Calculated properties

With r2SCAN meta-GGA, we obtain for monoclinic Zr2PtSi2 [C2/m] a net magnetic moment of 0.00 μB per atom.